We ran HSE06 on potassium nickel palladium arsenide (K4NiPdAs4) [C2/m, monoclinic] (remark: doubtful: it includes the strain energy of another functional's geometry) and found that its alloy formation enthalpy from the Cmcm parent compounds K2NiAs2 and K2PdAs2 is -1.701 meV atom⁻¹.